{"compound": "Sn-O bond breaking in Sn(OH)3-OZn(OH)(H2O)2 by aqueous HCl, as a cluster model of an oxide of In, Ga, Zn or Sn (IGZO, ITO and the like)", "system": "3 further explicit waters, etchant at 1 mol/L, its parts already together, a path on which the metal first binds the new group", "method": "ωB97M-V/SMD//B3LYP-D4", "remark": "this method missed its lab check; includes the metal's uptake of water; the metal may hold too few waters; forms with a further bridge, which can be much lower, were left out", "ΔG of TS1 for Sn-Cl bond formation at 25 °C with respect to the separate reactants [kJ mol⁻¹]": -126.2, "ΔG(separated reactants → product complex) at 25 °C [kJ mol⁻¹]": -131.8}
{"compound": "H3O⁺-promoted acid hydrolysis of the Si-Br bond of the halogen-etched Si model cluster Si(SiH3)3-Br in water", "system": "4 further explicit waters, etchant at 1 mol/L, associative path", "method": "ωB97M-V/SMD//B3LYP-D4", "remark": "this method missed its lab check; no saddle was found, so a constrained structure stands in for it; probably too high, as the hydronium must stay beside the bond", "ΔG of TS1 for Si-O bond formation at 25 °C with respect to the separate reactants [kJ mol⁻¹]": 47.9}
{"compound": "the aqueous cleavage of the W-O bond of WO2(OH)-OWO2OH (a cluster model of WO3) by acetic acid", "system": "3 further explicit waters, etchant at 1 mol/L, a path on which the metal first binds the new group", "method": "ωB97M-V/C-PCM//B3LYP-D4", "remark": "this method missed its lab check; includes the metal's uptake of water; the metal may hold too few waters; forms with a further bridge, which can be much lower, were left out", "ΔG of TS1 for W-O bond formation at 25 °C with respect to the separate reactants [kJ mol⁻¹]": -52.3, "Gibbs energy change at 25 °C from the separated reactants to the first intermediate (bond uncleaved, metal bearing a new group other than water) [kJ mol⁻¹]": -70.3, "TS2 free energy referenced to the free reactants (H-transfer step, T = 25 °C) [kJ mol⁻¹]": -57.4, "free energy of intermediate 2, with the bond unbroken and a new non-aqua ligand on the metal centre, relative to the isolated reactants at 25 °C [kJ mol⁻¹]": -66.8, "G_rel of the 3rd TS (W-O bond-breaking step, T = 25 °C, zero at isolated reactants) [kJ mol⁻¹]": -33.7}
{"compound": "the aqueous cleavage of the Si-Si bond of SiF2-Si on an edge of a ten-atom cage cut from silicon and capped with H, as on a (100) face (a cluster model of silicon) by NH2O⁻", "system": "3 further explicit waters, etchant at 1 mol/L, associative path", "method": "r2SCAN-D4/SMD//B3LYP-D4", "remark": "this method missed its lab check; no saddle was found, so a constrained structure stands in for it", "ΔG of TS1 for Si-O bond formation at 25 °C with respect to the separate reactants [kJ mol⁻¹]": 26.8, "Gibbs energy of the fourth transition state relative to the separated reactants (Si-Si breaks, 25 °C) [kJ/mol]": -30.4}
{"compound": "Si–O scission in Si(OH)F2-OH(aq) by HF + H3O⁺", "system": "3 further explicit waters, etchant at 1 mol/L, its parts already together, associative path", "method": "r2SCAN-D4/SMD//B3LYP-D4", "remark": "this method missed its lab check", "ΔG_TS1 referenced to the separate reactants (Si–F bond making and H transfer, T = 25 °C) [kJ mol⁻¹]": 43.0, "relative Gibbs energy of intermediate 1 (adduct, 25 °C, separated reactants = 0) [kJ mol⁻¹]": 18.3, "second-intermediate free energy referenced to the free reactants (adduct, 25 °C) [kJ mol⁻¹]": 7.7}
{"compound": "Si–N bond cleavage by HF together with H3O⁺ in the silicon nitride cluster model Si(NH2)F2-NH2 in aqueous solution", "system": "3 further explicit waters, etchant at 1 mol/L, its parts already together, associative path", "method": "LC-ωPBE-D3(BJ)/SMD//B3LYP-D4", "remark": "this method missed its lab check", "ΔG_TS1 referenced to the separate reactants (Si–F bond making and H transfer, T = 25 °C) [kJ mol⁻¹]": 14.8}
{"compound": "the aqueous cleavage of the Si-H bond of Si(SiH3)3-H (a cluster model of silicon) by OH⁻", "system": "no further explicit waters, etchant at 1 mol/L, associative path", "method": "ωB97M-V/SMD//B3LYP-D4", "remark": "this method missed its lab check; no saddle was found, so a constrained structure stands in for it; with so few waters the separated reactants lie too high, so the etchant seems too reactive", "ΔG of TS1 for Si-O bond formation at 25 °C with respect to the separate reactants [kJ mol⁻¹]": 28.3}
{"compound": "reaction GeH3-OH + H2O (Ge–O cleavage, aq)", "system": "3 further explicit waters, in pure water, associative path", "method": "ωB97M-V/C-PCM//B3LYP-D4", "remark": "this method missed its lab check; in ωB97M-V/SMD it lies below a neighboring minimum, so is no barrier from that side", "relative Gibbs free energy of TS1 (Ge-O bond forming and 2 H transfers, 25 °C, separated reactants set to zero) [kJ mol⁻¹]": 99.1}